Computed values

* Hg2NBr [P63/mmc]: DFT-PBEsol hole effective mass m_h* harmonically averaged over directions 0.741 m₀
* MgHg2SSe2 [P-3m1, No. 164]: DFT (r2SCAN) formation energy -0.5 eV per atom
* BiCu3S4 [P-43m, No. 215]: hybrid DFT (HSE06) density of states within about 0.2 eV of the Fermi energy 0.237 states/eV per atom
* Pd12TiSc3 [P-3m1, No. 164]: DFT (r2SCAN) cell volume per atom 15 Å3/atom
* Sb2Se3 [R-3m], at 2 GPa: DFT (r2SCAN) (remark: doubtful) density of states within about 0.2 eV of the Fermi energy 0.429 states/eV per atom
* Bi2Au3KRb2 [R-3m, No. 166]: hybrid DFT (HSE06) calculated E_g (direct) 1.670 eV
* ReWNb2S8 [Pmm2, No. 25], using the Nb2WReSe8 cell parameters: DFT (r2SCAN) net magnetic moment μ 0.1 μ_B/atom
* Ga5CuRu4 [P4/mmm, No. 123]: DFT (r2SCAN) crystallographic density D_x 10.10 g/cm3, mean nearest-neighbour distance 2.574 angstrom, unit-cell edge length a 3.038 angstrom, c-axis lattice parameter 14.55 angstrom, Cu-site bond length averaged over the 14 nearest neighbours 2.749 angstrom